formula	symmetry	case	functional	remark	result	experimental value
K5Ag8TbF32	P422	start: r²SCAN	GW (G0W0@r2SCAN)	4f levels left out	calculated bandgap energy 5.91 eV	-
Fe3C4H6S3	C2/m	double counting: fixed, bands: pbesol, kelvin: 600	PBEsol+DMFT at 600 K with a fixed double counting, paramagnetic	-	DMFT-calculated electronic gap of the paramagnet 0.0 eV; m*/m_band (DMFT) 1.44; Sommerfeld constant per formula unit calculated within DMFT 9.9 mJ/(mol K²); largest long-time local moment (z component, paramagnetic DMFT) 0.26 μB; largest DMFT instantaneous on-site magnetic moment (z component) 1.80 μB	-
Fe9Co4	I4/m	(121) surface	r²SCAN	-	surface energy γ 2.86 J m⁻²	-
chromium germanide Cr5Ge	Cmmm	-	r²SCAN	-	largest atom-resolved magnetic moment 2.97 μB; magnetic polarization J 0.00 T; modulus of the electron spin polarization P(EF) 0.00 %; energetic preference for ferromagnetism over the lowest-lying alternative ordering -197 meV per magnetic atom	-
Sc3Co3SnGe2	P-62m	double counting: fixed, kelvin: 600	PBEsol+DMFT at 600 K with a fixed double counting	-	DMFT magnetic-ion character of the band-edge states (lesser of the two edge values, 0 if there is no gap or a broad band defines it) 0.00 %	-
CuPSe2SiZn(110) surface	I-42d	-	r2SCAN+rVV10	-	surface energy γ 0.77 J m⁻²	-
Ag2O6SbTa	P21	-	r2SCAN+rVV10	-	calculated bandgap energy 1.28 eV	-
calcium iron nitride CaFeN2	Fdd2	-	r²SCAN	-	largest atom-resolved magnetic moment 2.41 μB; magnetic polarization J 0.00 T; modulus of the electron spin polarization P(EF) 0.00 %; energetic preference for ferromagnetism over the lowest-lying alternative ordering -391 meV per magnetic atom	-
Cu3FeGaO9Rh3	P3m1	-	r2SCAN+U	with a gain too small to trust	twist rate of the spin spiral 771 ° per nm	-
intermetallic ScZrTa3Os5	R3m	-	the RPA on formation and cohesion (on r2SCAN's orbitals)	from hcp Zr	RPA-calculated E_form -0.41 eV atom⁻¹	-
β-SnSe	Cmcm	-	r2SCAN+rVV10	-	density ρ 6.21 g cm⁻³; energy relative to the most stable decomposition products 20 meV per atom; cohesive energy 3.54 eV atom⁻¹	SnSe (Pnma): density = 6.179 g/cm³, cohesive energy = 619 kJ/mol (heats of formation)
CoRuWTe6	P-1	-	r2SCAN+rVV10	the magnetic order is undecided	largest atom-resolved magnetic moment 1.26 μB; magnetic polarization J 0.05 T; modulus of the electron spin polarization P(EF) 61 %; energetic preference for ferromagnetism over the lowest-lying alternative ordering 0.0 meV per magnetic atom	-
CuGa2Si2	P-4m2	-	r²SCAN	-	density ρ 4.72 g cm⁻³; energy relative to the most stable decomposition products 212 meV per atom; cohesive energy 3.63 eV atom⁻¹; total density of states (TDOS) at EF 0.29 per eV per atom	-
BaNi2SiO6	P-1	-	r2SCAN+U	-	mean atomic volume 13.0 A^3/atom	-
titanium tantalum chromium silicide Ti2Ta4Cr11Si	P-3m1	-	r²SCAN	-	magnetic moment per atom 0.00 μ_B/atom	-
intermetallic Hf2MnIn	P4/mmm	compare: mixture	LDA	-	volume V calculated within the local density approximation (LDA) 17.63 A^3/atom; LDA formation energy -0.217 eV atom⁻¹; highest LDA on-site magnetic moment 0.00 μB	-
intermetallic LaCu2Au4	Pc	-	r²SCAN	-	mean atomic volume 18.4 A^3/atom	-
cobalt gallium boride Co5GaB2	Immm	-	r²SCAN	-	ΔHf -0.11 eV atom⁻¹	-
scandium osmium oxide ScOsO4	I41md	-	r²SCAN	-	max. AM spin splitting 0.63 eV; avg. altermagnetic splitting ΔE_avg 0.144 eV	-
intermetallic TiMo3Sn2	P3m1	-	r²SCAN	-	density ρ 7.29 g cm⁻³; energy relative to the most stable decomposition products 84 meV per atom; cohesive energy 4.73 eV atom⁻¹; total density of states (TDOS) at EF 0.46 per eV per atom	-
iron hydride Fe3H	I4/mmm	-	r²SCAN	-	anisotropy field μ0H_a (r2SCAN) -1.1 T; dimensionless magnetic hardness from the r²SCAN meta-GGA 0.00; theoretical (BH)_max (r²SCAN) 0 kJ/m³; magnetization μ_0M (r2SCAN) 2.43 T	-
LiFeSe2	Cm	-	r2SCAN+rVV10	-	density ρ 4.04 g cm⁻³; energy relative to the most stable decomposition products 38 meV per atom; cohesive energy 3.72 eV atom⁻¹	-
Al3O4(OH)	C2	-	HSE	-	calculated Eg^dir 8.01 eV	-
zinc hafnium nitride Zn4HfN4	C2/m	-	PET-OMat, harmonic, on a structure that the potential relaxed and DFT didn't	-	lowest zone-center optical phonon frequency (MLIP, imaginary shown as negative) 56 cm⁻¹; highest Γ-point phonon frequency without LO-TO splitting (machine-learning potential) 681 cm⁻¹; lowest phonon frequency at cell-doubling wavevectors from a machine-learning potential (negative if imaginary) 23 cm⁻¹; largest imaginary phonon frequency from a machine-learning potential (given as negative, 0 if none) 0 cm⁻¹; highest phonon frequency from a machine-learned interatomic potential 713 cm⁻¹; MLIP-predicted mean phonon wavenumber 292 cm⁻¹	-